Simulation summary

At the r2SCAN with HSE06 band edges level, an interstitial Pd atom in ordered In₀.₁₂₅Al₀.₈₇₅N in Cm, monoclinic (ordered alloy) (remark: a lower state may be missing; a further charge may be stable) shows a lowest stable charge of 0.00 e.
According to harmonic transition-state theory on optB88-vdW//rev-vdW-DF2, the reaction MoO2F2* → MoOF2* + O* on Mo(110) precovered with 10.7 CO per nm² (1.12 nm² cell) (remark: the same calculation in rev-vdW-DF2 missed its lab check on clean surfaces' barriers; the layer rearranges into a higher form than its reference, and a lower one may exist; any barrier to entering the layer is left out; may be too fast, as any rise to the separated fragments isn't counted) has a log10 of the reaction probability per collision from the gas (300 °C, if the layer doesn't block it) of 0.0.
According to RPBE//rev-vdW-DF2, the reaction 2 MoCl5(g) + 10/3 (CH3)3CNH2(g) → Mo2N(s) + 10/3 CH3C(CH2)CH3(g) + 7/6 N2(g) + 10 HCl(g) (remark: this method missed its lab check, putting depositions too far uphill) has an electronic reaction energy of 4.39 eV, a reaction free energy with each gas at 1 bar (200 °C) of -3.02 eV, a reaction free energy with each gas at 1 bar (300 °C) of -4.29 eV and a reaction free energy with each gas at 1 bar (400 °C) of -5.57 eV.
According to RPBE//rev-vdW-DF2, the reaction Ir(cod)(Cp)* → Ir(cyclo[CCH2CH2CHCHCH2CH2CH])(Cp)* + H* on Ir(211) precovered with 7.7 NH per nm² (1.82 nm² cell, cod: 1,5-cyclooctadiene) (remark: the clean surface was searched harder than the layer; it binds differently on the clean surface; the top lies below the separated reactants or products) has an energy of the transition state less that on the clean surface, both relative to the gas of 2.24 eV.
According to rev-vdW-DF2, the reaction ZrBr4(g) + 4 SiH2Cl2(g) → ZrSi2(s) + 2 SiCl2(g) + 4 HBr(g) + 4 HCl(g) (remark: this method missed its lab check, putting depositions too far uphill) has an electronic reaction energy of 9.06 eV, a reaction free energy with each gas at 1 bar (200 °C) of 5.72 eV, a reaction free energy with each gas at 1 bar (300 °C) of 5.08 eV and a reaction free energy with each gas at 1 bar (400 °C) of 4.44 eV.
According to binary-encounter-Bethe (BEB) theory on G0W0 levels//ωB97X-D3(BJ), gaseous InCl2(NHtBu) (name: (tert-butylamido)dichloroindium) (remark: not checked against measurements) has a total electron-impact ionization cross section at 70 eV of 24.6 Å², a total electron-impact ionization cross section at 100 eV of 23.9 Å², a total electron-impact ionization cross section at 200 eV of 19.1 Å², a total electron-impact ionization cross section at 500 eV of 11.3 Å² and a total electron-impact ionization cross section at 1000 eV of 6.87 Å².
According to r²SCAN, Re replacing Sn in rutile tin dioxide in P4₂/mnm, tetragonal (lowest-energy configuration for each charge state) (remark: the supercell may bias an open shell's anisotropy; not checked against measurements) has a slope of the formation energy with tensile biaxial strain in the (001) plane (charge +1, Fermi level at the valence band top) of 80 meV/% and a slope of the formation energy with tensile strain under uniaxial stress along [100] (charge +1, Fermi level at the valence band top) of 16 meV/%.
According to r²SCAN, an unsupported nanowire of diameter 1.84 nm with its axis along [110], made of titanium nitride (TiN) in Fm-3m, cubic (84 atoms/cell, cell formula Ti₄₂N₄₂) (remark: this method missed its lab check on elements' work functions; magnetic here, unlike the bulk, perhaps spuriously) has a work function of 4.11 eV.
At the HSE06 ΔSCF on r2SCAN geometries level, a Ga atom (with a share of the trapped electrons; neighbours O at 1.82, 1.88 and 1.93 Å; nearest metal Ga at 2.44 Å; 5.41 Å from the defect) at interstitial H (charge -1; as a hydroxyl; nearest metals Ga at 2.4 Å, Zn at 2.5 Å, Zn at 2.7 Å, Ga at 3.2 Å and Ga at 3.2 Å) in amorphous ternary oxide containing gallium and zinc in a mole ratio of 2 to 1 (remark: not checked against measurements; a learned potential made the glass; metals trap two of the electrons; without the cell's charged background, about 0.2 eV higher per unit of positive charge) shows a core-level Ga 2p binding-energy shift (relative to its element's mean in the defect-free film) of -0.85 eV.
At the PBEsol on HSE06 geometries level, Ga at a substitutional site paired with Au at a substitutional site in diamond cubic silicon (charge 0, spin 1, about C3v symmetry, nucleus: Au with 3 Si at 2.42 Å and 1 Ga at 2.66 Å, part of the defect and with the most spin) (remark: the ground state is unsure) shows a net spin on the atom (in its Voronoi cell) of 0.279 electrons.
At the r2SCAN+rVV10 level, the reaction B-O + H2S → B-SH + H-O of one molecule with one B-O bond in borophosphosilicate glass with three B and two P to 14 Si (modelled as Si28B6P4O75) (at one 1.36 Å bond picked as typical, with the attacked B bonded to 3 O, and the leaving O to 1 B and 1 Si at an angle of 137° to the bond, with the molecule beside it, before it reacts) (remark: the glass is a bond-switching model) shows a Bader charge of the attacked B of 2.44 e, a Bader charge of the leaving O of -1.62 e, a Bader charge of the molecule's S of 0.05 e and a Bader charge of the transferred H of 0.00 e.
According to rev-vdW-DF2 with HSE06 band edges, Mo replacing Si in silicon carbodiimide nitride (Si₂CN₄) in Aea2, orthorhombic (chemical potentials referenced to the elemental phases) (remark: not checked against measurements) has a formation energy with Fermi level in mid gap of 4.31 eV and a most stable charge with Fermi level in mid gap of 0.00 e.